Computed values

Crystal; Space group; Theory; Volume [Å³ per atom]
trigonal W-Ru-Os compound W2Ru3Os3; P-3m1; PBEsol; 14.1